4 ML WS<sub>2</sub> with layer sequence (AbA)(BcB)(CaC)(AbA) (planes listed from the bottom, A/B/C for anions, doped via symmetric top and back gates, Fermi-Dirac smearing of 300 K, atomic coordinates frozen) was studied in rev-vdW-DF2 with spin-orbit coupling (remark: not checked against measurements; rough if the carriers fill a light pocket), where its Fermi level position with respect to the VBM for 3×10¹³ holes/cm² equals -93 meV, its Fermi level position with respect to the VBM for 1×10¹³ holes/cm² equals -23 meV, its Fermi level position with respect to the VBM for 0.3×10¹³ holes/cm² equals 20 meV, its E<sub>F</sub> relative to the CBM (n<sub>s</sub> = 0.3×10¹³ cm⁻²) equals -50 meV, its E<sub>F</sub> relative to the CBM (n<sub>s</sub> = 1×10¹³ cm⁻²) equals -14 meV and its E<sub>F</sub> relative to the CBM (n<sub>s</sub> = 3×10¹³ cm⁻²) equals 29 meV.